DFT results

1. InPt gate electrode on amorphous HfSiO4: r2SCAN (remark: a learned potential made the glass) vacuum work function of the separated metal slab 4.169 eV, unrelaxed work of separation 0.463 J/m2